HSE06 on r2SCAN geometries run on low-density amorphous InGaZnO₄ (5.53 g/cm³), O atom (neighbours In at 2.06 Å (which has 6 O), In at 2.12 Å (5 O), In at 2.13 Å (6 O); 3.21 Å from the defect) at an O vacancy (charge +1; the missing O was bonded to 3 In and 1 Ga; nearest metals In at 1.7 Å, Ga at 2.0 Å, In at 2.5 Å, In at 2.5 Å and Zn at 3.3 Å) (remark: a learned potential made the glass; this form is never the stable one in HSE06) finished: net s spin on the atom (in its PAW sphere) = 0.005 electrons, net p spin on the atom (in its PAW sphere) = 0.049 electrons